DFT results

Calculations on Mn$_{2}$MgSi$_{4}$O$_{12}$ (space group C2, monoclinic) with HSE06 hybrid DFT yield a calculated direct gap E$_{g}$^dir of 3.31 eV.

With HSE06 hybrid DFT, we obtain for MnYFrSe$_{3}$ (space group Cmcm, orthorhombic) a calculated direct gap E$_{g}$^dir of 3.01 eV and a calculated E$_{g}$ (with SOC) of 2.95 eV.

Calculations on TiFe$_{2}$Bi$_{2}$PbO$_{9}$ (space group Cmm2, orthorhombic) with r2SCAN+U yield a calculated direct gap E$_{g}$^dir of 2.73 eV and a calculated E$_{g}$ (with SOC) of 2.09 eV.

With HSE06 hybrid DFT, we obtain for LiMn$_{2}$(PO$_{4}$)$_{2}$·2H$_{2}$O (space group P1, triclinic) a calculated direct gap E$_{g}$^dir of 2.31 eV.

Calculations on ordered Cs$_{0.5}$K$_{0.5}$B$_{4}$O$_{6}$F (space group P321, trigonal) with HSE06 hybrid DFT yield a calculated direct gap E$_{g}$^dir of 8.36 eV and a calculated E$_{g}$ (with SOC) of 8.12 eV.

Calculations on PtCrGeO6 (space group P42nm) with HSE06 hybrid DFT yield a calculated direct gap E$_{g}$^dir of 1.57 eV and a calculated E$_{g}$ (with SOC) of 1.54 eV.

With HSE06 hybrid DFT, we obtain for ordered Cs$_{0.5}$Rb$_{0.5}$TcO$_{4}$ (space group R$\bar{3}$m, rhombohedral) a calculated direct gap E$_{g}$^dir of 5.20 eV and a calculated E$_{g}$ (with SOC) of 5.07 eV.

Calculations on Yb$_{2}$BaSi$_{3}$O$_{10}$ (space group P2$_{1}$/m, monoclinic) with HSE06 hybrid DFT yield a calculated direct gap E$_{g}$^dir of 4.84 eV.